Computed values

When monoclinic AuS in P2_1/c (temperature: 600, bands: hse06, carriers: holes, doping: 19) is calculated with AMSET without the carriers' screening of phonons (r2SCAN's bands fitted to HSE06's, with spin-orbit coupling), the rate at which polar phonons scatter holes in the pure crystal at 600 K is 23.2 per ps and the Seebeck coefficient with 10¹⁹ holes per cm³ at 600 K by AMSET is 476 μV/K.